Simulation summary

crystal; space group; case; theory; remark; result; lab value
In2AlPSb2; P3m1; -; PET-MAD-S 1.6 (machine-learned potential); -; formation energy per atom -0.22 eV atom⁻¹; -
In₂GaAl₃As₆; C2/m, monoclinic; neutral missing Al atom (V(Al)) (site 2 of 2), 36-atom supercell, referenced to the pure elements; PET-OMat-S (machine-learned potential); -; energy of formation 1.01 eV; -
(110)-oriented L10 iron platinum surface; P4/mmm, tetragonal; 3.8 Å thick film; DFT-PBE; -; "DOS near E_F (about ±0.2 eV) 0.950 states/eV per atom; spin polarization around the Fermi energy -56.96 %; highest spin magnetic moment among all atomic sites 3.074 Bohr magnetons"; -
Ca₂Mg₂HfScGe₄; Amm2, orthorhombic; -; DFT-PBEsol; -; "DOS near E_F (about ±0.4 eV) 0.368 states/eV per atom; ΔE_mix vs. Cmmm CaMgHfGe₂ and Cmmm CaMgScGe₂ -4.669 meV/atom"; -
ReSTe; #119; neutral sulfur antisite on the rhenium site, 24-atom cell, from the pure elements; DFT (LDA); doubtful: it includes the strain energy of another functional's geometry; energy of formation 2.31 eV; -
beta-Ge3N4; P63/m; -; revTPSS; -; theoretical energy band gap 1.92 eV; -
(112̄0)-oriented ZrNbCN surface; P3m1, trigonal; 9.4 Å thick film; DFT-PBEsol; -; γ_surf 3.25 J/m2; -
RuO2; P42/mnm; (100) surface, 6.7 Å film; DFT-PBEsol; -; workfunction 5.67 eV; RuO2 (tetragonal, P42/mnm): work function = 5.2 eV
ScInGa₂O₆; Cm, monoclinic; -; DFT-PBE; doubtful; orientationally averaged effective hole mass (harmonic average) 1.208 m_0; -
TaWSi4; C2/m; neutral W vacancy, 36-atom cell, from the pure elements; DFT-PBEsol; doubtful: it includes the strain energy of another functional's geometry; energy of formation 3.89 eV; -
A15 Nb₃Ga; -; Sb-for-Ga substitution (Sb(Ga)), sublattice concentration 1/8; DFT-PBEsol; -; "a-axis lattice constant 5.133 Å; average distance from the dopant site to its 12 nearest neighbors 2.918 Å; change in average atomic volume 1.020 %"; -
ThCu₂Si₂; I4/mmm, tetragonal; neutral missing Cu atom (V(Cu)), 25-atom supercell, referenced to the pure elements; DFT-PBEsol; -; energy of formation 1.09 eV; -
MgZn3S3Se; R3m; (11-20) surface, 5.9 Å film; DFT-PBE; -; γ_surf 0.41 J/m2; -
potassium aluminum molybdate (KAlMo₂O₈); P3̄m1, trigonal; (101̄0) surface, 9.7 Å thick film; MS2; -; theoretical energy band gap 0.67 eV; -
TiMo₃CN₃; P3m1, trigonal; -; DFT-PBEsol; doubtful: it includes the strain energy of another functional's geometry; formation energy per atom -0.67 eV atom⁻¹; -
ordered GaTe₀.₅Se₀.₅; -; Cd-for-Ga substitution (Cd(Ga)) (next to 1 Ga and 3 Te) in a sheet, doped with 12.5% cadmium; MS2; doubtful; workfunction 5.63 eV; -
Th2AsP; P4/mmm; -; DFT (LDA); -; DOS near E_F (about ±0.4 eV) 0.681 states/eV per atom; -
ordered AlAs₀.₅P₀.₅; P4̄m2, tetragonal; Ge-for-Al substitution (Ge(Al)), sublattice concentration 1/16; DFT-PBE; doubtful: the moment doesn't fit the electron count, so bands are partly filled on this k-mesh; "total magnetic moment per cell 0.840 Bohr magnetons; highest spin magnetic moment among all atomic sites 0.109 Bohr magnetons"; -
(112̄0)-oriented InGaAlAs₃ surface; P3m1, trigonal; 6.2 Å thick film; DFT-HSE06; -; theoretical lowest direct band-gap energy E_dir 1.294 eV; -
(112̄0)-oriented GaBP₂ surface; P3m1, trigonal; 5.2 Å thick film; optB88-vdW; -; valence band maximum below the vacuum level 5.34 eV; -
ordered Zn₀.₅Cd₀.₅Te; P4̄m2, tetragonal; -; bond-order (force field); -; ΔE_mix vs. F4̄3m ZnTe and F4̄3m CdTe 5.563 meV/atom; -
BiSbS3; C2/m; sheet, 1 layer; DFT (LDA); -; electron affinity χ 5.43 eV; -
CaF2-type nickel disilicide; -; Ge-for-Si substitution (Ge(Si)), sublattice concentration 1/16; DFT-PBEsol; doubtful: it includes the strain energy of another functional's geometry; energy of substitution 0.49 eV; -
Mg2Cd2Te3Se; C2; -; PBE+D3; -; "orientationally averaged effective hole mass (harmonic average) 0.262 m_0; ΔE_mix vs. I4̄2d MgCdTe₂ and I4̄2d MgCdSe₂ 5.775 meV/atom"; -
Mn₂CdSi; P4/mmm, tetragonal; -; DFT-PBEsol; without LO-TO splitting; highest phonon wavenumber at q = 0 (without LO–TO splitting) 379 1/cm; -
(110)-oriented ordered W₀.₂Mo₀.₈ surface; I4/m, tetragonal; 14.8 Å thick film; DFT (LDA); -; workfunction 4.16 eV; -
BaPbF6; R-3m; neutral F interstitial, under +1.6% of biaxial strain in the (0001) plane, 24-atom cell, from the pure elements; SevenNet-l3i5+D3(BJ) (machine-learned potential); -; energy of formation 0.51 eV; -
ordered ZrSe₁.₅S₀.₅; Cm, monoclinic; freestanding sheet, 2 ML; revTPSS; -; theoretical lowest direct band-gap energy E_dir 0.435 eV; -
(010)-oriented ordered Ga₀.₅Al₀.₅Sb surface; Cm, monoclinic; 5.5 Å thick film; WC; doubtful: it includes the strain energy of another functional's geometry; γ_surf 0.33 J/m2; -
RhCuAl4; I422; (100) surface, 6.0 Å film; DFT-PBEsol; -; workfunction 4.36 eV; -
ordered GaSe₀.₅S₀.₅; R3m, rhombohedral; freestanding sheet, 3 ML; PBEsol+D3(BJ); doubtful; electron affinity χ 3.89 eV; -
Mn2ZnS3; Immm; -; DFT-PBEsol; not the ground state; net magnetic moment μ 1.42 μB per atom; -